First-principles data

Crystal; System; Functional; Remark; E_b per interface [meV Å⁻²]
MoSe₂ multilayer consisting of 3 layers in AbA-CaC-AcA registry; sites labeled bottom to top, uppercase for anions and lowercase for cations; optB86b-vdW; "not checked against measurements; sensitive to the choice of valence shells"; 25.13